Calculated properties

Q: What does HSE06 on r2SCAN geometries give for an O atom (bonded to 2 In and 2 Zn at 1.95 to 2.28 Å) in low-density non-crystalline InGaZnO4 (mass density 5.53 g/cm³) (quenched structure 8, no defects) (remark: such values missed their lab check; a learned potential made the glass)?
A: The NQCC C_Q for ¹⁷O is 3.16 MHz.